MnFe2Ni3 (P4/nmm), (100) surface, 5.2 Å film by DFT (r2SCAN) => magnetic moment per atom 2.07 μ_B/atom
MnO<sub>4</sub>Ti (I-4m2) by r2SCAN-L => magnetic moment per atom 0.50 μ_B/atom
CaCo2Sn2 (I4/mmm), (100) surface, 6.3 Å film by DFT (PBEsol) => magnetic moment per atom 0.20 μ_B/atom
CuV2F12 (P-1), sheet, 1 layer by HSE06+D3(BJ) => magnetic moment per atom 0.07 μ_B/atom
CuGaMn(11-20) slab (P-6m2), 10.2 Å thick film by hybrid DFT (HSE06) => magnetic moment per atom 1.33 μ_B/atom
CeAl<sub>2</sub>Ge<sub>2</sub> (P-3m1), (11-20) surface, 8.5 Å thick by DFT (PBEsol) (remark: doubtful) => magnetic moment per atom 0.20 μ_B/atom
HfS<sub>2</sub>Se<sub>2</sub>V (C2/m) by r2SCAN+SOC => magnetic moment per atom 0.18 μ_B/atom
Ni<sub>5</sub>Si(010) slab (Pmmn), 10.9 Å thick film by WC => magnetic moment per atom 0.20 μ_B/atom
Mg<sub>2</sub>O<sub>8</sub>V<sub>3</sub> (C2/m) by DFT (r2SCAN) => magnetic moment per atom 0.08 μ_B/atom
Cl<sub>6</sub>MnRh (C2), freestanding sheet, number of layers: 1 by MS-PBEl => magnetic moment per atom 0.50 μ_B/atom
MnRbSe<sub>2</sub>(100) slab (I-4m2), 7.9 Å thick film by DFT (r2SCAN) => magnetic moment per atom 1.00 μ_B/atom
Co<sub>3</sub>IrNi (R3m) by BEEF-vdW => magnetic moment per atom 1.20 μ_B/atom
zircon-type HoO<sub>4</sub>P(110) slab, 4.9 Å thick film by HISS => magnetic moment per atom 0.67 μ_B/atom
Hägg carbide (C<sub>2</sub>Fe<sub>5</sub>), (001)-oriented surface, 9.7 Å thick film by DFT (PBEsol) => magnetic moment per atom 1.23 μ_B/atom
TbTaO4 (C2/c), (010) surface, 5.5 Å film by DFT (PBEsol) => magnetic moment per atom 1.00 μ_B/atom
ClFeO<sub>4</sub>W (P4/nmm), freestanding sheet, 2-layer slab by r2SCAN+rVV10 (remark: not the ground state) => magnetic moment per atom 0.71 μ_B/atom
MnNi2, (001) film, about 11 Å thick ({100} on the underlying cubic axes), with Co for the outermost Mn by hybrid DFT (HSE06) => magnetic moment per atom 1.44 μ_B/atom
Co<sub>3</sub>PdPt (R3m) by DFT-LDA => magnetic moment per atom 1.16 μ_B/atom
V2WFe4Ga (Pmmm) by DFT (PBEsol) => magnetic moment per atom 0.29 μ_B/atom
Ba<sub>2</sub>CoO<sub>6</sub>U (Fm-3m) by PBEsol+SOC => magnetic moment per atom 0.30 μ_B/atom
cubic AlO<sub>3</sub>Pr by PBEsol+U+SOC => magnetic moment per atom 0.39 μ_B/atom
Co<sub>2</sub>NiRu (R3m) by DFT (r2SCAN) => magnetic moment per atom 1.29 μ_B/atom
MnPt<sub>4</sub>Zn<sub>3</sub> (Pmmm) by HISS => magnetic moment per atom 0.61 μ_B/atom
GaMoO<sub>3</sub>(110) slab (C2/c), 13.4 Å thick film by r2SCAN+rVV10 (remark: not the ground state) => magnetic moment per atom 0.40 μ_B/atom